DFT results

- Pd$_5$Te$_2$ (C2/m), (100)-oriented surface, film 12.4 angstroms in thickness: DFT-HSE06 (remark: doubtful: it includes the strain energy of another functional's geometry) surface energy γ 1.02 J m-2
- MnP-type rhodium monogermanide, (001)-oriented surface, film 9.7 angstroms in thickness: DFT-PBEsol surface energy γ 1.83 J m-2
- Ti4SnC2P (P-6m2), (11-20) surface, 4.7 Å film: DFT (LDA) (remark: doubtful: it includes the strain energy of another functional's geometry) surface energy γ 2.58 J m-2
- Rh$_4$PtGa$_5$ (P4/mmm), (110)-oriented surface, film 6.2 angstroms in thickness: PET-OMat-S (machine-learned potential) surface energy γ 1.13 J m-2
- KInTe$_2$ (I4/mcm), (100)-oriented surface, film 12.8 angstroms in thickness: DFT-PBEsol surface energy γ 0.20 J m-2
- GdCuIn (P$\bar{6}$2m), (10$\bar{1}$0)-oriented surface, film 6.4 angstroms in thickness: DFT-r2SCAN surface energy γ 1.33 J m-2
- CaLa$_4$Te$_5$ (I4/mmm), (100)-oriented surface, film 9.0 angstroms in thickness: DFT-HSE06 (remark: doubtful: it includes the strain energy of another functional's geometry) surface energy γ 0.71 J m-2
- Ba$_5$CaMg$_4$ (P4/mmm), (101)-oriented surface, film 12.7 angstroms in thickness: r²SCAN+SOC (remark: doubtful: it includes the strain energy of another functional's geometry) surface energy γ 0.49 J m-2
- Hf$_4$CuZn$_3$ (P4/mmm), (110)-oriented surface, film 4.6 angstroms in thickness: PET-OMAD-S (machine-learned potential) surface energy γ 1.91 J m-2
- Ba$_5$Sr$_4$ (I4/mmm), (100)-oriented surface, film 14.3 angstroms in thickness: vdW-DF-cx (remark: doubtful: it includes the strain energy of another functional's geometry) surface energy γ 0.70 J m-2
- YHOSe (P2$_1$/m), (010)-oriented surface, film 11.8 angstroms in thickness: DFT-r2SCAN surface energy γ 0.70 J m-2
- MgY$_2$Te$_4$ (C2/m), (110)-oriented surface, film 12.2 angstroms in thickness: r²SCAN+D3(BJ)+SOC (remark: doubtful: it includes the strain energy of another functional's geometry) surface energy γ 0.66 J m-2
- NbRu$_5$Al$_4$ (P4/mmm), (110)-oriented surface, film 8.6 angstroms in thickness: DFT-PBEsol surface energy γ 2.51 J m-2
- V$_2$CoNi$_2$Si$_4$ (I4mm), (100)-oriented surface, film 3.8 angstroms in thickness: DFT-PBEsol surface energy γ 1.78 J m-2
- Ti$_4$MnCo$_5$ (P4/mmm), (110)-oriented surface, film 8.3 angstroms in thickness: DFT-r2SCAN (remark: doubtful) surface energy γ 2.40 J m-2
- gallium monophosphide (P4$_2$/mnm), (001)-oriented surface, film 7.7 angstroms in thickness: DFT-PBEsol surface energy γ 0.77 J m-2 [experimental value: GaP (zinc-blende, F-43m): surface energy 1.9 J/m² ((110) face)]